Σ19 (331)[1-10] symmetric tilt grain boundary in rock-salt ZrN / GGA-PBEsol (remark: not checked against measurements) / work of separation per unit area: 3.43 J/m2
Σ9 (114)[1-10] symmetric tilt grain boundary in rock-salt TiC / RPBE (remark: not checked against measurements) / work of separation per unit area: 2.85 J/m2